| compound | case | method | remark | result |
|---|---|---|---|---|
| hydroxylated α-cristobalite SiO2(101) (single silanols, 4.9 OH/nm²) | surface O atom (bonded to Si, and to Si of the adsorbate; 0.1 Å above the adsorbate-free surface's top heavy atom) beside the adsorbed product of the step O-SiH(NMe2)2* + H2O2 → O-Si(NMe2)2(OH)* + H2O (earlier: SiH(NMe2)3 binds at O-H and loses NMe2 as HNMe2), coverage 0.61 per nm² | r2SCAN ΔSCF on r2SCAN+rVV10 geometries | its lab check passed, but had no case like this; the product may have lower forms | O 1s core-level binding energy (CLBE, from the surface's pre-adsorption vacuum level, aligned to one measured peak) 537.87 eV; O 1s CLS relative to the substrate component -0.10 eV; initial-state contribution to the O 1s core-level shift relative to the substrate peak -0.10 eV; O 1s final-state shift vs. the substrate line 0.00 eV |
| bare monoclinic HfO2(001) | surface O atom (bonded to 2 Hf; accepting an H bond from O; level with the adsorbate-free surface's top heavy atom) beside intact adsorbed H2O2, coverage 0.95 per nm² | r2SCAN ΔSCF on r2SCAN+rVV10 geometries | its lab check passed, but had no case like this; the surface is metastable, as it has a lower form; at best metastable, as a reacted form is lower; a bond of the surface opens | O 1s core-level binding energy (CLBE, from the surface's pre-adsorption vacuum level, aligned to one measured peak) 535.42 eV; O 1s CLS relative to the substrate component -0.62 eV; initial-state contribution to the O 1s core-level shift relative to the substrate peak -0.80 eV; O 1s final-state shift vs. the substrate line 0.18 eV |
| hydroxylated anatase TiO2(001), with 4.7 terminal OH per nm² | surface O atom (bonded to 2 Ti, and to Si of the adsorbate; 0.7 Å below the adsorbate-free surface's top heavy atom) beside intact adsorbed SiCl4, coverage 0.78 per nm² | PBEsol ΔSCF on r2SCAN+rVV10 geometries | its lab check passed, but had no case like this; the real surface's full reconstruction is left out | O 1s core-level binding energy (CLBE, from the surface's pre-adsorption vacuum level, aligned to one measured peak) 536.83 eV; O 1s CLS relative to the substrate component 1.14 eV |
| amorphous Al2O3 between Mo(110) electrodes with 6.2 more O per nm² | O atom (bonded to 1 Al at 1.76 Å and 2 Mo at 2.06 to 2.10 Å; 3.6 Å from the defect's centre; 1.9 Å into the amorphous Al2O3 from the electrode's outer plane) at interstitial C (in the electrode's outer plane) in a stack | LAK ΔSCF on r2SCAN geometries | atoms' shifts narrowly missed their lab check; one small model of the interface; the stack has a lower, rebuilt form; includes a wider rearrangement of the stack; the oxide's binding energies are probably too high | O 1s XPS peak position in binding energy (E_F = 0, calibrated to one measured peak) 530.10 eV |
| pristine hexagonal La2O3(0001) | O atom (bonded to H and C, and to La of the surface; donating an H bond to O) of intact adsorbed iPrOH, coverage 0.83 per nm² | PBEsol ΔSCF on r2SCAN+rVV10 geometries | its lab check passed, but had no case like this; a little less sure, as it converged slowly | O 1s core-level binding energy (CLBE, from the surface's pre-adsorption vacuum level, aligned to one measured peak) 536.72 eV |
| hydroxylated α-Al2O3(0001), with 15.3 bridging OH per nm² | O atom (in a molecule with no bond to the surface; bonded to C; accepting 2 H bonds from O) of intact adsorbed EtCOOH, coverage 0.73 per nm² | r2SCAN ΔSCF on r2SCAN+rVV10 geometries | - | O 1s core-level binding energy (CLBE, from the surface's pre-adsorption vacuum level, aligned to one measured peak) 536.56 eV; O 1s CLS relative to the substrate component 2.32 eV; initial-state contribution to the O 1s core-level shift relative to the substrate peak 1.63 eV; O 1s final-state shift vs. the substrate line 0.69 eV |
| hydroxylated monoclinic ZrO2(-111) surface (4.5 bridging OH/nm²) | surface O atom (bonded to 3 Zr, and to Zr of the adsorbate; 0.8 Å below the adsorbate-free surface's top heavy atom) beside intact adsorbed Zr(NMe2)4, coverage 0.75 per nm² | r2SCAN ΔSCF on r2SCAN+rVV10 geometries | its lab check passed, but had no case like this; a bond of the surface opens | O 1s core-level binding energy (CLBE, from the surface's pre-adsorption vacuum level, aligned to one measured peak) 534.60 eV; O 1s CLS relative to the substrate component -0.06 eV; initial-state contribution to the O 1s core-level shift relative to the substrate peak 0.04 eV; O 1s final-state shift vs. the substrate line -0.10 eV |
| hydroxylated wz-ZnO(0001) (5.6 μ-OH nm⁻²) | O atom (in HO2; bonded to H and O, and to Zn of the surface; donating an H bond to O) of the adsorbed product of the step OH* + H2O2 → OOH* + H2O, coverage 0.92 per nm² | PBEsol ΔSCF on r2SCAN+rVV10 geometries | the slab has an unscreened polarization field; the slab's own field lowers the top's lines by roughly 0.2 eV against the substrate's; the product may have lower forms; less sure, as electrons probably drifted into a level that the hole pulls down | O 1s core-level binding energy (CLBE, from the surface's pre-adsorption vacuum level, aligned to one measured peak) 535.76 eV; O 1s CLS relative to the substrate component 2.23 eV |
| OH/H-terminated Si(100)-(2×1) (one of each per dimer, all OH on the same side of the dimer row) | surface O atom (bonded to H and Si, and to Ti of the adsorbate; donating an H bond to O; level with the adsorbate-free surface's top heavy atom) beside intact adsorbed TiBr4, coverage 0.85 per nm² | HSE06 ΔSCF on r2SCAN+rVV10 geometries | its lab check passed, but had no case like this; the surface is metastable, as it has a lower form | O 1s core-level binding energy (CLBE, from the surface's pre-adsorption vacuum level, aligned to one measured peak) 537.09 eV |
| hydroxylated β-Ga2O3(010) at a terminal OH coverage of 5.8 nm⁻² and a bridging OH coverage of 5.8 nm⁻² | surface O atom (bonded to 2 Ga; accepting an H bond from N; 1.8 Å below the adsorbate-free surface's top heavy atom; one of 2 alike) beside reacted Hf(NMe2)4 (turned into C8H26HfN4 (with H2 from the slab, on O)), coverage 0.73 per nm² | PBEsol ΔSCF on r2SCAN+rVV10 geometries | its lab check passed, but had no case like this; other products may be lower | O 1s core-level binding energy (CLBE, from the surface's pre-adsorption vacuum level, aligned to one measured peak) 534.74 eV; O 1s CLS relative to the substrate component -1.04 eV |
| amorphous InGaZnO4 with 6.9 OH per nm² | surface O atom (bonded to Ga, and to Sn of the adsorbate; 0.7 Å above the adsorbate-free surface's top heavy atom) beside the adsorbed product of the step O-H* + O-Sn(NMe2)3* → (O)2Sn(NMe2)2* + HNMe2 (earlier: Sn(NMe2)4 binds at O-H and loses NMe2 as HNMe2), coverage 0.86 per nm² | r2SCAN ΔSCF on r2SCAN+rVV10 geometries | its lab check passed, but had no case like this; one small patch, and a learned potential made the glass; the surface is metastable, as it has a lower form; the product may have lower forms | O 1s core-level binding energy (CLBE, from the surface's pre-adsorption vacuum level, aligned to one measured peak) 534.64 eV; O 1s CLS relative to the substrate component 0.09 eV; initial-state contribution to the O 1s core-level shift relative to the substrate peak -0.22 eV; O 1s final-state shift vs. the substrate line 0.31 eV |
| Ir(111) slab with a p(2×2) array of O adatoms in threefold fcc positions (¼ monolayer) | O atom (in Cl3MoO; bonded to Mo, and to Ir of the surface) of reacted MoOCl4 (split into Cl3MoO (on Ir and O) and Cl (on Ir)), coverage 0.98 per nm² | RPBE ΔSCF on r2SCAN+rVV10 geometries | its lab check passed, but had no case like this; other products may be lower | O 1s core-level binding energy (CLBE, Fermi-level reference, aligned to one measured peak) 530.36 eV |
| bare Cu(111) | O atom (bonded to C, and to Cu of the surface; accepting an H bond from O) of intact adsorbed 2,2,6,6-tetramethyl-3,5-heptanedione (enol), coverage 0.67 per nm² | PBEsol ΔSCF on r2SCAN+rVV10 geometries | its lab check passed, but had no case like this | O 1s core-level binding energy (CLBE, Fermi-level reference, aligned to one measured peak) 531.36 eV |